DFT results

formula	case	theory	remark	result
bare Ru(0001) slab	reaction Zr(NMe2)4 → Zr(NMe2)3* + NMe2* (Zr(NMe2)4 = tetrakis(dimethylamido)zirconium), supercell area of 1.01 nm²	optB88-vdW//r2SCAN+rVV10	r2SCAN+rVV10 missed its lab check on barriers; crowded by its periodic images	barrier height measured from the adsorbed state 0.62 eV; ΔE‡ relative to the separated reactants -2.71 eV
gas-phase reaction MoO3 → MoO2 + O	-	PBE0-D3(BJ)	not checked against measurements	enthalpy of bond dissociation at 298 K 557.2 kJ mol⁻¹; molar reaction entropy Δ_rS_m at 298 K and 1 bar 153 J/(mol K)